First-principles data

Task: estimate the HISS+SOC result for tungsten boride (W3B4) in Immm, #71.
Answer: calculated band gap Eg 0.00 eV

Task: estimate the r2SCAN result for Sn3GeTe4 in P2/c (+3% uniaxial strain along [001], other dimensions held).
Answer: onset energy of strong light absorption (abs. coeff. 10/μm) 0.869 eV, reflectance R at λ = 589 nm 68.11 %, refractive index at a wavelength of 589 nm 3.615, k at 589 nm 4.903, refractive index at a wavelength of 193 nm 1.300 and k at 193 nm 1.637

Task: estimate the HSE06 result for ordered In0.6Ga0.4N in C2/m, #12.
Answer: calculated direct gap Eg,dir 1.700 eV

Task: estimate the SOGGA result for aluminum bismuth sulfide (AlBiS) in Cmc21, #36 (-2% biaxial strain in the (001) plane).
Answer: calculated band gap Eg 0.00 eV